Computed values

Ta (Im-3m), substitutional Co atom (CoTa)
functional: r2SCAN meta-GGA
remark: not checked against measurements
E_sol(Co) vs. bulk Co: 0.10 eV

an isolated pair of neutral Hg and Bi atoms, lowest electronic state found, head-on collision, by centre-of-mass energy
functional: scalar-relativistic PBE0
remark: not checked against measurements
distance of closest approach r0 at E = 300 eV: 1.081 angstrom
distance of closest approach r0 at E = 1000 eV: 0.819 angstrom
distance of closest approach r0 at E = 3000 eV: 0.611 angstrom

O2 on the unhydroxylated clean wz-ZnO(10-10) surface, intact molecule, surface coverage 0.75 nm^-2
functional: RPBE-D3//r2SCAN+rVV10
remark: not checked against measurements
adsorption energy (negative if bound): -0.13 eV

molecule of O2 occupying an interstice of a low-density amorphous InGaZnO4 network (mass density 5.24 g/cm³), at a void-edge site hosting molecular O2 (S = 1) at q = 0, neither O coordinated to a metal
functional: HSE06 (relaxed in HSE06)
remark: a learned potential made the glass; not checked against measurements, and a related check on crystals missed; one site in one model
E_CBM - E(2−/0): 0.34 eV
E_CBM - E(−/0): 0.30 eV
E_CBM - E(2−/−): 0.39 eV

Ru(0001) (clean surface), reaction Hf(NO3)4 → HfN4O12* (with its ring open) at a full inhibitor layer of acetic acid (bound by AcOH → C2H3O2* + ½ H2; 7.6 per nm²), 1.57 nm² supercell, gas pressure 10 Pa
functional: transition-state theory on r2SCAN+rVV10
remark: not checked against measurements; an inhibitor lifts off the surface, over an unknown barrier; includes a rearrangement of the surface; the inhibitors move aside, over an unknown barrier; with estimated vibrations
log10 of the reactive sticking coefficient at 250 °C: -2.9

low-k organosilicate glass (SiCOH) with a 2:3 CH3:Si ratio (Si27C18O45H54 supercell), reaction Si-O + HF → Si-F + H-O of one molecule with one Si-O bond, single site chosen for a low-energy transition state: bond length 1.63 Å, Si under attack with 3 O and 1 C neighbors, departing O with 2 Si neighbors and a bond angle of 134°
functional: r2SCAN on r2SCAN+rVV10 geometries
remark: not checked against measurements; the glass is a bond-switching model
encounter complex energy relative to the infinitely separated molecule and glass: -0.32 eV

NbP (I4_1md), suspended 0.78 nm diameter [110]-oriented nanowire, 14 atoms per unit cell, composition Nb7P7
functional: r2SCAN meta-GGA
remark: magnetic here, unlike the bulk, perhaps spuriously
mean relative bond-length change Δd/d0 on relaxing the ideal bulk-truncated structure: -1.1 %
max. NW cross-sectional width (nucleus to nucleus): 6.4 angstrom

bare (-111) surface of monoclinic HfO2, Cl atom (bonded to O of the surface) of reacted Cl2 (split into Cl (on O) and Cl (on Hf)), θ = 0.76 nm⁻²
functional: r2SCAN ΔSCF on r2SCAN+rVV10 geometries
remark: its lab check passed, but had no case like this; other products may be lower; less sure, as electrons probably drifted into a level that the hole pulls down
Cl 2p3/2 binding energy (referenced to the vacuum level of the adsorbate-free surface, calibrated to one measured line): 205.90 eV

fcc Ir(111)/Ir(111) interface with 27.8 × 10¹⁴ O atoms/cm² between the two sides, listed bottom first, close-packed rows parallel across the junction, the two leads twinned
functional: r2SCAN meta-GGA
remark: an idealized interface
Bader charge transfer per unit area, O (positive when the O donates electrons): -24.0 e/nm²

Si(111) with a monolayer of H (one on each outermost Si atom), etch step (*Si)Si(OH)3 + H2O(g) + H2O(g) → *SiH + H2O(g) + Si(OH)4(g) (H2O breaking the last Si-Si back bond, with a second H2O as the proton's relay; once the site has reacted with 2 H2O), supercell cross-section 1.15 nm²
functional: transition-state theory on RPBE//r2SCAN+rVV10
remark: r2SCAN+rVV10 missed its lab check on barriers
log10 of the rate constant of crossing the barrier in s⁻¹ (from an intermediate, 25 °C): -13.4
log10 of the rate constant of crossing the barrier in s⁻¹ (from an intermediate, 250 °C): -3.0
log10 of the rate constant of crossing the barrier in s⁻¹ (from an intermediate, 600 °C): 2.5

Co(NO)(PF3)⁻ formation through loss of neutral CO in DEA to gaseous Co(CO)(NO)(PF3)
functional: r2SCAN-D4//ωB97X-D3(BJ)
remark: not checked against measurements
thermodynamic energy threshold E_thr at 0 K: 0.46 eV

amorphous mixed oxide of indium, gallium and zinc in the atomic proportions 2:1:1, O atom (bonded to 2 In and 1 Ga; to 2 In, 1 Ga and 1 Zn without the defect; 2.84 Å from the defect) at an O vacancy holding one H (charge +1; as H on metal; the missing O was bonded to 2 In, 1 Ga and 1 Zn; nearest metals In at 2.1 Å, Zn at 2.2 Å, In at 2.2 Å, Ga at 2.5 Å and Zn at 3.0 Å)
functional: LAK on r2SCAN geometries
remark: such values missed their lab check; a learned potential made the glass
C_Q (e²qQ/h) of ¹⁷O: 4.56 MHz

α-cristobalite SiO2(101) with 4.9 F per nm², after adsorbing 2.5 HF per nm², removal of one surface atom as H2O(g), 1.63 nm² cell
functional: r2SCAN+rVV10
remark: not checked against measurements; a rebuilt layer, which a real surface needn't reach; an upper bound
ΔE_removal at the most favorable site found, with any ligands drawn from the surface: 4.30 eV

In2O3 in the amorphous state, O atom (bonded to 4 In at 2.13 to 2.41 Å), melt-quench model no. 4, without defects
functional: LAK on r2SCAN geometries
remark: such values missed their lab check; a learned potential made the glass
C_Q (e²qQ/h) of ¹⁷O: -0.97 MHz

a-Al2O3/a-InGa3Zn2O8 interface with a nearby oxygen vacancy, distance to interface 1 = 4.0 Å, in a-InGa3Zn2O8, neighbors 2 × Ga, 1 × In, EF − E_VBM(a-InGa3Zn2O8) = 0, μ from the O2 molecule
functional: HSE06 hybrid DFT
remark: one site in one model; a nearby site is lower; a lower state of another sort isn't counted; not converged with the cell's size; a lower structure may be missing; not checked against measurements
ΔEf, charge state +2: -1.05 eV

SiMe3(NMe2) adsorbed on bare NiSi(010), in the setting Pnma, whose b is the shortest axis, intact molecule, surface coverage 0.89 nm^-2
functional: r2SCAN+rVV10
remark: not checked against measurements; the thin slab distorts; the surface is metastable, as it has a lower form
adsorption energy (negative if bound): -1.55 eV